DFT results

Within LAK on r2SCAN geometries, an O atom (bonded to 2 In and 2 Zn; 3.43 Å from the defect) at interstitial H (charge +1; as a hydroxyl; nearest metals Zn at 2.6 Å, In at 2.6 Å, In at 2.7 Å, Zn at 2.9 Å and Zn at 3.1 Å) in InGaZnO$_{4}$ (amorphous, low density, 5.24 g/cm³) (remark: such values missed their lab check; a learned potential made the glass) is found to have a ¹⁷O quadrupolar coupling constant C_Q of 1.91 MHz.